Calculations on C4 Sc5 Y1 (space group No. 12) with r²SCAN yield an average distance d_avg from Y to the 3 nearest atoms of 2.521 angstrom and an average distance d_avg from Sc to the 3 nearest atoms of 2.267 angstrom.
With GGA-PBEsol, we obtain for La2Pd2GaAs (space group P-6m2) a volume of 22 A^3/atom.
With HSE06, we obtain for CaYPt2 (space group P4/mmm) (+0.75% uniaxial strain along [001]) a DOS within ~0.2 eV of EF of 0.419 states/eV per atom, a strain energy Es of 0.159 meV/atom and a σ_uniaxial (tensile > 0) of 0.709 GPa.
With PET-MAD-S 1.6 (machine-learned potential), we obtain for I6 In2 Pb1 (space group No. 146) a formation energy of -0.8 eV atom⁻¹.
Calculations on Ru3 W1 (space group No. 139) with r2SCAN+SOC yield a DOS within ~0.2 eV of EF of 0.810 states/eV per atom and an average vF of 4.986 10⁵ m/s.
Calculations on CaRh3Sn2 (space group P6mm) with GGA-PBEsol yield a shear modulus (VRH average) of 63.41 GPa, a modulus of elasticity (Hill average) of 161.8 GPa, an elastic stiffness coefficient c11 of 182.5 GPa, an elastic stiffness coefficient c12 of 63.77 GPa, an elastic stiffness coefficient c13 of 91.38 GPa and an elastic stiffness coefficient c33 of 246.6 GPa.
Calculations on Al2 S1 Te2 (space group No. 44) with r²SCAN yield an εs of 9.
With GGA-PBEsol, we obtain for Hg1 O6 Ti2 Zn1 (space group No. 146) (remark: doubtful) an electron effective mass of 1.36 m_0.